Simulation summary

- monoclinic Ba2 Mg2 P4 Sr1 (C2/m): GAM heat of formation -0.53 eV atom⁻¹
- Pb6S2Te3Se (Cm): r2SCAN meta-GGA highest zone-center phonon frequency of the computed cell 186.5 cm-1, alloy formation enthalpy from the P$\bar{3}$m1 parent compounds Pb$_{3}$STe$_{2}$ and Pb$_{3}$SSe$_{2}$ 5.513 meV per atom
- zinc-blende cobalt mononitride, at 9 GPa: r2SCAN meta-GGA (remark: without LO-TO splitting) highest phonon wavenumber at q = 0 (without LO–TO splitting) 677 cm-1
- tetragonal Ba3 S4 Sr1 (P4/mmm): mBEEF theoretical energy band gap 3.01 eV
- rhombohedral Al1 Ga1 N2 (R$\bar{3}$m), +2.25% uniaxial strain along [0001]: DFT-LDA total energy per atom referenced to zero strain 8.210 meV per atom, uniaxial stress (+ tensile, − compressive) 13.33 GPa
- Ta3NbS8 (R-3m): r2SCAN+D3(BJ) lowest zone-centre optic mode frequency (negative when imaginary) 87.82 cm-1
- trigonal Be2 Ca1 P2 (P$\bar{3}$m1): DD-RSH-CAM theoretical minimum direct band gap 2.208 eV
- scheelite lutetium niobate: r2SCAN meta-GGA static dielectric constant ε$_{0}$ 20.4; vs lab value: LuNbO4 (C2/c): static permittivity 17.4 (ceramic, microwave frequency (GHz))